{"formula": "Pt2LaB", "sg": "#180", "xc": "Meep, on r2SCAN", "contrast of the reticle's dense line/space pattern [%]": 94.2, "two-pitch best-focus delta of the mask [nm]": 7.5}
{"formula": "MoGaO2", "sg": "#13", "xc": "Meep, on r2SCAN", "contrast of the reticle's dense line/space pattern [%]": 100, "two-pitch best-focus delta of the mask [nm]": 13.8}
{"formula": "AlTaOs2", "sg": "#225", "xc": "Meep, on r2SCAN", "contrast of the reticle's dense line/space pattern [%]": 92.3, "two-pitch best-focus delta of the mask [nm]": 7.4}
{"formula": "Nb2Zr3Si3O", "sg": "#193", "xc": "Meep, on r2SCAN", "contrast of the reticle's dense line/space pattern [%]": 95.9, "two-pitch best-focus delta of the mask [nm]": 5.2}
{"formula": "HgGeTe", "sg": "#156", "xc": "Meep, on r2SCAN", "contrast of the reticle's dense line/space pattern [%]": 94.1, "two-pitch best-focus delta of the mask [nm]": 17.2}
{"formula": "Zr4AlSe8", "sg": "#216", "xc": "Meep, on r2SCAN", "contrast of the reticle's dense line/space pattern [%]": 95.4, "two-pitch best-focus delta of the mask [nm]": 5.7}
{"formula": "Ir3GeTe", "sg": "#129", "xc": "Meep, on r2SCAN", "contrast of the reticle's dense line/space pattern [%]": 95.6, "two-pitch best-focus delta of the mask [nm]": 6.5}
{"formula": "Sn2GaNb5", "sg": "#140", "xc": "Meep, on r2SCAN", "contrast of the reticle's dense line/space pattern [%]": 96.1, "two-pitch best-focus delta of the mask [nm]": 5.3}
{"formula": "Nb2O3", "sg": "#15", "xc": "Meep, on r2SCAN", "contrast of the reticle's dense line/space pattern [%]": 99.9, "two-pitch best-focus delta of the mask [nm]": 15.7}
{"formula": "Zr3Re3O", "sg": "Fd-3m", "xc": "Meep, on r2SCAN", "contrast of the reticle's dense line/space pattern [%]": 91.3, "two-pitch best-focus delta of the mask [nm]": 10.1}
{"formula": "W2TaHg3S6", "sg": "#26", "xc": "Meep, on r2SCAN+rVV10", "contrast of the reticle's dense line/space pattern [%]": 96.3, "two-pitch best-focus delta of the mask [nm]": 5.1}
{"formula": "Co2Si", "sg": "#62", "xc": "Meep, on r2SCAN", "contrast of the reticle's dense line/space pattern [%]": 98.5, "two-pitch best-focus delta of the mask [nm]": 6.0}
{"formula": "GaOsReGe2", "sg": "#107", "xc": "Meep, on r2SCAN+rVV10", "contrast of the reticle's dense line/space pattern [%]": 95.4, "two-pitch best-focus delta of the mask [nm]": 4.8}